With B3LYP-D4/C-PCM with 12 explicit outer waters, we obtain for [AlF₆]³⁻ in aqueous solution (octahedrally coordinated, singlet spin state) an average bond distance r(Al–F) of 1.837 angstrom, a number of hydrogen bonds accepted from the solute by outer-shell water molecules of 0.00 and a H-bond count with outer waters (solute as acceptor) of 11.